Computed values

## Hf2Se3 [R-3], neutral H interstitial, 30-atom cell
r2SCAN-L results
density of states N(E) averaged over approximately EF ± 0.4 eV: 0.406 states/eV per atom

## CeCo2P2 [I4/mmm]
DFT (r2SCAN) results
density of states N(E) averaged over approximately EF ± 0.4 eV: 0.777 states/eV per atom
spin polarisation in the vicinity of the Fermi level: -37.60 %
maximum site-projected spin moment: 0.961 μ_B

## Sn2NiF6 [P-3], two-dimensional (2D) nanosheet, 2 layers
HISS results
VBM depth below vacuum: 8.00 eV

## In4AlAs4Sb [Cm]
DFT (r2SCAN) results
lattice constant a: 7.491 Å
b-axis lattice constant: 4.340 Å
lattice constant c: 17.79 Å
crystal density: 5.262 g/cc
mean nearest-neighbor separation: 2.606 Å
mean interatomic distance between antimony and its 4 nearest neighbouring atoms: 2.702 Å

## Ir2S3 [Pbcn], (010) surface, 9.0 Å film
vdW-DF2 results
VBM depth below vacuum: 5.30 eV

## BaHfS3 [Cmmm], Bi_Hf center, 1 in 6
DFT (r2SCAN) results
energy of substitution: 5.71 eV

## AgCuAl(010) [P2_1/m], 11.0 Å film
SOGGA results
density of states N(E) averaged over approximately EF ± 0.2 eV: 0.266 states/eV per atom

## Lu2S2Te [Immm]
hybrid DFT (HSE06) results
calculated minimum direct band gap: 2.958 eV
direction-averaged hole mass mh (harmonic mean): 0.326 m_e

## Mg3Pt12Bi [P4/mmm], Ni_Pt center (site 3 of 5), 1 in 24
DFT (PBEsol) results
density of states N(E) averaged over approximately EF ± 0.4 eV: 0.688 states/eV per atom
spin polarisation in the vicinity of the Fermi level: -2.24 %
maximum site-projected spin moment: 0.281 μ_B

## Ca2CuO3 [Immm], Sr_Ca center, 1 in 10
optB88-vdW results
density of states N(E) averaged over approximately EF ± 0.4 eV: 0.129 states/eV per atom

## CdAs2(100) [Pna2_1], 10.3 Å film
DFT (PBEsol) results
calculated minimum direct band gap: 1.163 eV

## SrCuAuSn2 [P1]
WC results
calculated energy band gap: 0.00 eV

## InZnVF6(11-20) [P312], 8.0 Å film
HISS results
electron affinity: 3.31 eV

## LiBa2CuP2(11-20) [P-6m2], 10.7 Å film
r2SCAN+D3(BJ) results
electron affinity: 2.09 eV

## Ta4Rh5(100) [I4/mmm], 16.8 Å film
HISS results
density of states N(E) averaged over approximately EF ± 0.2 eV: 0.540 states/eV per atom

## Ni7RhPd2 [C2]
MACE-MPA-0 (machine-learned potential) results
heat of formation: 0.04 eV/atom

## MnGaGe [P4/nmm], Li substituting for Ga, 1 in 8
DFT (r2SCAN) results
lattice constant a: 4.062 Å
lattice constant c: 5.895 Å
mean dopant–neighbour distance over the 9 closest atoms: 2.764 Å
volume change per atom: 1.289 %

## Zr2Co2Sn(100) [P4/mbm], 10.6 Å film
MGGAC results
E_vac − EF: 3.52 eV

## Tl2HgSiTe4 [I-42m], H_i[0] center, 32-atom cell, from the pure elements
vdW-DF-cx results
remark: doubtful: it includes the strain energy of another functional's geometry
defect formation enthalpy ΔHf: 0.74 eV

## Ni8AgCu3Sn4 [P4/mmm], Ga_Sn center (next to 4 Ag, 2 Cu and 8 Ni), 1 in 8
DFT-LDA results
density of states N(E) averaged over approximately EF ± 0.4 eV: 0.585 states/eV per atom

## Ag4SiO4(001) [P4_2/n], 4.6 Å film
hybrid DFT (HSE06) results
surface energy σ: 0.59 J/m^2

## Ba2UNiO6 [Fm-3m], Cl_O center, 1 in 18
DD-RSH-CAM results
calculated energy gap between occupied and unoccupied states: 3.720 eV
total spin moment per cell: 7 μ_B
maximum site-projected spin moment: 1.819 μ_B

## Hf2NiZnN(101) [P4/nmm], 13.0 Å film
DFT (r2SCAN) results
calculated energy band gap: 0.00 eV

## WMo2SnS8 [P-6m2], N_S center (site 1 of 4), 1 in 24
MACE-MPA-0 (machine-learned potential) results
remark: doubtful: it includes the strain energy of another functional's geometry
energy of substitution: 2.45 eV

## RuNi4(001) [Immm], 12.4 Å film
DFT (r2SCAN) results
surface energy σ: 2.43 J/m^2

## YIrAl4Si2 [P4/mmm]
DFT (r2SCAN) results
lattice constant a: 4.167 Å
lattice constant c: 8.137 Å

## ScHfGa6 [P4/mmm], Sc_Ga[0] center (next to 8 Ga and 4 Hf), 32-atom cell, from the pure elements
DFT (PBEsol) results
remark: doubtful
defect formation enthalpy ΔHf: -0.17 eV

## M-type LuTaO4, Cd_Ta center, 12.5% Cd
DFT (r2SCAN) results
total spin moment per cell: 3 μ_B
maximum site-projected spin moment: 0.760 μ_B

## Ti10TaNbSb4 [I-42m]
r2SCAN-L results
density of states N(E) averaged over approximately EF ± 0.4 eV: 1.370 states/eV per atom

## two-layer pseudowollastonite (CaSiO3), Cu_Ca center (site 2 of 2), 1 in 6
HSE06+SOC results
calculated energy gap between occupied and unoccupied states: 3.836 eV
total spin moment per cell: 0.995 μ_B
maximum site-projected spin moment: 0.772 μ_B
maximum absolute site-resolved orbital moment m_orb: 0.101 μ_B

## ZnIn5Te8 [C2], F_i[0] center, 28-atom cell
DFT (r2SCAN) results
density of states N(E) averaged over approximately EF ± 0.4 eV: 0.288 states/eV per atom

## CdTe, Ge_Cd center, 1 in 16
DFT (r2SCAN) results
energy of substitution: 1.80 eV